Computed values

| Formula | Case | Theory | ΔE<sub>mix</sub> vs. isostructural 2D Sn<sub>3</sub>S<sub>2</sub>Se<sub>3</sub>Te and 2D Ge<sub>3</sub>S<sub>2</sub>Se<sub>3</sub>Te [meV per atom] |
|---|---|---|---|
| SnGe<sub>2</sub>S<sub>2</sub>Se<sub>3</sub>Te | atomically thin sheet | PET-OMAD-S (machine-learned potential) | 16.69 |